interstitial H in amorphous InGaZnO4, mean over samples by HSE06 (remark: a learned potential made the glass; not checked against measurements; the RPA puts such levels lower in energy; some of its traps are shallow in r2SCAN, and may ionise in a larger cell) → E_CBM − ε(+1/-1), each charge state in its own ground-state site -0.56 eV
gas-phase dissociation TaCl2(NMe2) → TaCl(NMe2) + Cl by PBE0-D3(BJ)//ωB97X-D3(BJ) (remark: not checked against measurements; a ground state's spin is unsure) → energy required to break the bond at T = 0 K 4.85 eV
amorphous phase of ZrO2, one N2 molecule by r2SCAN+rVV10 (remark: not checked against measurements; a learned potential made the glass; for the intact gas, which may also react with the glass; in some cells one of the path's saddles is unconfirmed, so the barrier may be too low, or a lower path may be missing) → median Ea for permeation (highest transition state on the easiest route through the glass vs. the free gas, n = 5 cells) 4.82 eV, permeation barrier including zero-point energy, from the gas phase to the top of the easiest path through the glass (median over 5 cells) 4.88 eV, median diffusion activation energy ED (5 cells, maximum along the most favourable pathway through the glass, measured from the most stable site) 3.61 eV, activation energy for diffusion with ZPE correction (peak of the most favourable route through the glass, measured from the lowest-energy site, median across 5 cells) 3.60 eV
an isolated pair of neutral Al and Te atoms, lowest electronic state found, relative to the separate atoms by scalar-relativistic ωB97M-V (remark: not checked against measurements) → interatomic potential energy U(r) at r = 1.8 Å 1.928 eV, interatomic potential energy U(r) at r = 2 Å -1.461 eV, interatomic potential energy U(r) at r = 2.2 Å -2.750 eV